First-principles data

## bare Ag(111) slab, Ti atom (in Cl3Ti; bonded to 3 Cl, and to 3 Ag of the surface) of the adsorbed product of the step TiCl4 → TiCl3* + Cl*, surface coverage 0.87 nm⁻²
RPBE ΔSCF on r²SCAN+rVV10 geometries results
remark: not checked against measurements; the product may have lower forms; less sure for a transition metal in a compound
work-function-corrected Ti 2p3/2 binding energy shift vs. Ti with 4 bonded Cl neighbours in TiCl4 vapour (Φ of the adsorbate-free surface added): -5.14 eV

## HCl on Si-terminated tetragonal WSi2(112) in the presence of preadsorbed chlorine (8.0 × 10¹⁴ atoms/cm²), cell cross-section 1.24 nm^2
RPBE//rev-vdW-DF2 results
remark: the same calculation in rev-vdW-DF2 missed its lab check on clean surfaces; the surface itself rearranges; the layer rearranges into a lower form than its reference; the layer has a lower arrangement that the search missed; may include a further rebuilding of the surface
chemisorption or physisorption energy (negative if bound): 0.10 eV
E_ads − E_ads(clean surface), positive if weaker: 0.08 eV

## bare Ru(0001) slab, C atom (in C6H5S; bonded to H and 2 C, and to Ru of the surface; C-C 1.43 to 1.44 Å, C-surface Ru 2.55 Å; one of 2 alike) of reacted PhSH (split into C6H5S (on Ru) and H (on Ru)), surface coverage 0.99 nm⁻²
r²SCAN ΔSCF on r²SCAN+rVV10 geometries results
remark: not checked against measurements; other products may be lower
core-level C 1s binding-energy shift (relative to C bonded to H and 2 C in gaseous PhSH, a weighted mean over 3 such atoms, after adding the adsorbate-free surface's work function): -0.63 eV
initial-state part of the C 1s shift (relative to C bonded to H and 2 C in gaseous PhSH, a weighted mean over 3 such atoms, after adding the adsorbate-free surface's work function): 2.22 eV
final-state (screening) part of the C 1s shift (relative to C bonded to H and 2 C in gaseous PhSH, a weighted mean over 3 such atoms, after adding the adsorbate-free surface's work function): -2.85 eV

## clean monoclinic HfO2(-111) surface, C atom (bonded to 2 F and C, and to O of the surface) of intact adsorbed hexafluorobutadiene, surface coverage 0.76 nm⁻²
PBEsol ΔSCF on r²SCAN+rVV10 geometries results
remark: not checked against measurements; at best metastable, as a reacted form is lower
BE(C 1s) − BE(C 1s, C bonded to 2 F and C in C4F6 gas): 0.26 eV

## HF/HCl-induced Si–Ge scission in Si(GeH3)(OH)2-GeH3 (a cluster mimicking SiGe) in aqueous medium, 3 additional explicit water molecules, 1 M preassociated etchant, associative pathway
PBE0-D3(BJ)/SMD//B3LYP-D4 results
remark: this method missed its lab check
G(TS1) − G(separated reactants) for Si–F bond formation with H transfer at 25 °C: 56.0 kJ/mol
free-energy difference at 25 °C (first intermediate, an adduct, minus separated reactants): 24.7 kJ/mol
G(INT2, adduct) − G(separated reactants) at 25 °C: 59.0 kJ/mol
G(TS3, Si-Ge breaking) − ΣG(isolated reactants) at 25 °C: 78.0 kJ/mol
Gibbs free energy of intermediate 3 (bond cleaved, new group on the central atom) relative to the separated reactants at 25 °C: 60.4 kJ/mol

## amorphous phase of ZnSnO3, reaction Zn-O + H2O → Zn-OH + H-O of one molecule with one Zn-O bond, one representative site: d(Zn–O) = 2.06 Å, attacked Zn neighbors 5 O, leaving O neighbors 2 Sn + 2 Zn, ∠Zn–O–X = 104°, 109°, 110° from this bond
r²SCAN on r²SCAN+rVV10 geometries results
remark: not checked against measurements; a learned potential made the glass; other bonds change too; the search is unsure in glasses with a metal; the energy may include a settling of the glass
energy of the pre-reaction complex relative to the gas-phase molecule and the bare glass: 1.19 eV

## amorphous phase of Ta3N5, reaction Ta-N + HCl → Ta-Cl + H-N of one molecule with one Ta-N bond, one bond chosen for a low-lying TS, d(Ta–N) = 2 Å, ∠Ta–N–Ta = 113° and 137° from this bond, 5 N on the attacked Ta, 3 Ta on the leaving N
PBE0-D3(BJ) on r²SCAN+rVV10 geometries results
remark: a learned potential made the glass
calculated HOMO–LUMO gap at Γ of the initial molecule-free cell: 3.08 eV

## Cu(111)/Si-terminated 3C-SiC(111) coincidence interface containing F, one solute per 0.72 nm² of interface, lattice-matched at 13:9 surface cells with a 13.9° twist, mismatch strain of -1.4% and -1.4% taken up by SiC
GGA-PBEsol results
remark: not checked against measurements; an idealized interface, with no sites tried inside the SiC
solute segregation energy to the lowest-energy site from a substitutional site in bulk Cu (negative if bound): -2.19 eV

## bare Ta(110) slab, surface Ta atom (bonded to 10 Ta, and to 2 O of the adsorbate; 0.1 Å above the adsorbate-free surface's top heavy atom) beside reacted H2O2 (split into 2 × OH (on Ta)), surface coverage 0.81 nm⁻²
r²SCAN ΔSCF on r²SCAN+rVV10 geometries results
remark: other products may be lower
binding energy of the Ta 4f7/2 photoemission line (zero at the Fermi level, calibrated using one measured line): 22.37 eV
ΔEB(Ta 4f7/2) relative to the substrate line: 0.81 eV
initial-state component of the Ta 4f7/2 binding energy shift with respect to the substrate line: 0.91 eV
final-state term of ΔEB(Ta 4f7/2) relative to the substrate peak: -0.10 eV

## Si3H8* → SiH3SiH2SiH2* + H* on Ni/Si-terminated NiSi(111) with 8.6 preadsorbed CO per nm², cell cross-section 1.16 nm^2
rev-vdW-DF2 results
remark: not checked against measurements; the surface itself rearranges; the layer rearranges into a higher form than its reference, and a lower one may exist
reaction energy with each species adsorbed separately: -0.52 eV

## indium gallium oxide (amorphous, 1 In per 2 Ga), Ga atom (bonded to 5 O; 2.70 Å from the defect) at interstitial H (charge +1; as a hydroxyl; nearest metals Ga at 2.2 Å, Ga at 2.4 Å, Ga at 2.7 Å, Ga at 2.7 Å and Ga at 2.8 Å)
HSE06 on r²SCAN geometries results
remark: such values missed their lab check; a learned potential made the glass; includes a lasting rearrangement of the glass
⁷¹Ga quadrupolar coupling constant C_Q: 29.4 MHz

## amorphous sp²-bonded BN, reaction B-N + HBr → B-Br + H-N of one molecule with one B-N bond, at one 1.48 Å bond picked as typical, with the attacked B bonded to 3 N, and the leaving N to 3 B at angles of 105° and 108° to the bond, in the product
r²SCAN+rVV10 results
remark: the glass is a bond-switching model
B(attacked)–N(leaving) distance: 2.82 angstrom
distance between the attacked B and the Br of the molecule: 2.11 angstrom
Br(molecule)–H(transferred) distance: 3.71 angstrom
separation between the departing nitrogen and the hydrogen being transferred: 1.03 angstrom

## C–H bond scission in C5H6* to give C5H5* and H* on Rh(100)
r²SCAN+rVV10//rev-vdW-DF2 results
remark: not checked against measurements
reaction energy with each species adsorbed separately: -0.81 eV

## rhombohedral LaAlO3 (space group R-3c), F on O's site
r²SCAN results
Bader charge of the F atom in charge state +1: -0.91 e

## bare (10-10) surface of wurtzite ZnO, reaction ZnEt* → Zn* + Et* (further dissociation; following ZnEt2 → ZnEt* + Et*; the grafted Zn is bonded to one O of the surface), periodic surface cell, 1.34 nm²
r²SCAN+rVV10 results
zero-point vibrational energy correction to the barrier height: -0.06 eV
ZPE(final state) − ZPE(initial state): -0.03 eV

## one NO molecule on free-standing graphene with a six-atom hole (one ring) whose 6 rim atoms are replaced by O, at the transition state for passing through
r²SCAN+rVV10 results
maximum guest harmonic frequency in the rigid-sheet approximation: 1962 cm^-1
2nd highest guest harmonic frequency in the rigid-sheet approximation: 197 cm^-1
harmonic wavenumber ν̃ of the 3rd highest guest mode (rigid sheet): 173 cm^-1
4th highest harmonic vibrational frequency of the guest with the sheet fixed: 109 cm^-1
5th highest harmonic vibrational frequency of the guest with the sheet fixed: 102 cm^-1

## amorphous Ga-Zn oxide (Ga:Zn = 1:5), O atom (neighbours Ga at 1.83 Å (which has 4 O), Zn at 1.93 Å (4 O), Zn at 1.94 Å (4 O)), defect-free, quenched sample 2, 1 eV broadening, energy scale calibrated to ZnO's measured peak
r²SCAN with half a core hole results
remark: such values missed their lab check; a learned potential made the glass
photon energy at which the O K-edge absorption cross section first reaches 0.25 Mb: 532.03 eV
normalized first moment of the O K-edge XAS spectrum over 528–548 eV: 539.08 eV
E_peak (O K-edge XAS, peak 1 of 4): 534.7 eV
photon energy of O K-edge absorption peak 2 of 4: 537.4 eV
O K-edge photoabsorption peak location (no. 3 of 4): 542.2 eV
4th peak energy in O K-XANES (of 4 peaks): 545.3 eV

## indium zinc oxide (amorphous, 2 In per 1 Zn), In atom (neighbours O at 2.06, 2.12, 2.16, 2.29 and 2.38 Å; H at 1.87 Å; nearest metal In at 3.23 Å; 1.87 Å from the defect) at an O vacancy holding one H (charge +1; as H on metal; the missing O was bonded to 4 In; nearest metals In at 1.9 Å, In at 2.1 Å, In at 2.4 Å, In at 2.6 Å and In at 3.3 Å)
HSE06 ΔSCF on r²SCAN geometries results
remark: not checked against measurements; a learned potential made the glass; without the cell's charged background, about 0.2 eV higher per unit of positive charge
In 3d binding energy relative to the average for indium in the defect-free film: -0.43 eV

## gallium arsenide, vacancy-silicon pair (V_{As}–Si_{As}), charge +2, Cs symmetry, atom: the defect's Si, with 4 Ga as neighbours
r²SCAN results
largest wavenumber from the one-atom partial Hessian (rest of the lattice frozen): 381 cm^-1
Einstein-oscillator wavenumber ν̃_E for one atom vibrating along its second-stiffest axis in an otherwise rigid lattice: 370 cm^-1
ν̃_E (softest axis, all other atoms fixed): 300 cm^-1

## tetragonal strontium titanate (space group I4/mcm), titanium-site rhenium (Re_{Ti}), charge +2, spin 1/2, about C1 symmetry, nucleus: O with 1 Re at 1.84 Å, 1 Ti at 2.18 Å and 2 Sr at 2.75 Å, 1.84 Å from the atom with the most spin
HSE results
remark: some of the distortion may be the host's own
¹⁷O A-tensor eigenvalue of smallest magnitude: -1.64 MHz
¹⁷O HFC principal value Aii (second largest in magnitude): 3.99 MHz
largest-magnitude principal value of the ¹⁷O hyperfine tensor: 4.07 MHz
core spin-polarisation contribution to A_iso(¹⁷O): -3.41 MHz

## WOF4 + SiH2Cl2 → WH(O)F3 + SiHCl2F ligand-exchange transition state in the gas phase, singlet pathway
ωB97X-V results
W-F distance (breaking bond): 2.09 angstrom
order of the breaking tungsten-fluorine bond from Mayer analysis: 0.42
Si-H distance (breaking bond): 1.62 angstrom
order of the breaking silicon-hydrogen bond from Mayer analysis: 0.55
interatomic distance R(W-H) of the incipient bond: 1.91 angstrom
Mayer bond order of the incipient W···H bond: 0.38

## an O vacancy with added N near the interface of amorphous SiO2 on amorphous InGaZnO4, 1.3 Å into the amorphous InGaZnO4 from interface 1
HSE results
remark: one site in one model; the glass itself may hold the carrier; the passivant doesn't stay bonded at the defect; includes a wider rearrangement of the stack; an unsure charge correction; this method missed its lab check
trap energy ET − EV for the +5/0 transition, with respect to the a-InGaZnO4 valence band: 1.95 eV
trap energy ET − EV for the +4/0 transition, with respect to the a-InGaZnO4 valence band: 1.93 eV

## Σ9 (221) symmetric tilt grain boundary about the [1-10] axis in CsCl-type NiAl with Ti in place of Ni, solute coverage of 1.35 nm⁻²
GGA-PBEsol results
remark: not checked against measurements; a lower structure may exist
ΔE_seg, most stable site, referenced to the like site in bulk NiAl (negative for binding): -1.17 eV

## 4H-silicon carbide, titanium-carbon pair (Ti_{Si}–C_{Si}), 4H polytype, charge -1, spin 1/2, on the quasi-cubic site of Si and the quasi-cubic site of Si, about C1 symmetry, nucleus: Si with 4 C at 1.84 to 1.91 Å, 3.01 Å from the atom with the most spin
DD-PBE0 on HSE06 geometries results
remark: rough, as it's sensitive to the k-mesh; the isotropic part lacks core polarization
²⁹Si isotropic hyperfine coupling constant: -14.3 MHz
²⁹Si anisotropic hyperfine parameter b (with A∥ = a + 2b): 0.20 MHz